Computed values

Calculations on tetragonal Co4MoTi5 [P4/mmm] (+0.75% (110) biaxial strain) with LDA yield a density of states within about 0.2 eV of the Fermi level of 1.059 states/eV per atom. With HSE06, we obtain for tetragonal AgFPbTe [P4/nmm] (at 1.5 gigapascals) a calculated smallest direct gap of 2.135 eV. Calculations on tetragonal CdMgSr10 [I4/mmm] with PBEsol yield a volume of 45.7 Å³ per atom. Calculations on orthorhombic S3SeSn4 [Pmmm] with MS-PBEl yield a volume of 25.3 Å³ per atom. With r²SCAN+rVV10, we obtain for hexagonal AlIrTa [P-62m] a volume of 15.4 Å³ per atom. Calculations on Ag2Rh5 [I4/mmm] (+2% uniaxial strain along [001]) with PBEsol yield a density of states within about 0.2 eV of the Fermi level of 1.145 states/eV per atom, an energy relative to the unstrained cell of 3.404 meV/atom and a uniaxial stress, positive in tension of 3.784 GPa. With PBEsol+DMFT, we obtain for monoclinic Au10MoW [C2/m] a largest lasting moment of a d shell in the paramagnet of 2.293 μB and a largest instantaneous moment of a d shell of 2.846 μB. With PBEsol, we obtain for orthorhombic MgZr3 [Pmmm] a density of states within about 0.2 eV of the Fermi level of 1.036 states/eV per atom, a shear modulus (Hill average) of 34.30 GPa, a Young's modulus (Hill average) of 89.64 GPa, a Drude plasma energy (mean over directions) of 3.532 eV, a resistivity times mean free path, ρλ (mean over directions) of 13.43 10⁻¹⁶ Ω m² and a Poisson's ratio (Hill average) of 0.307.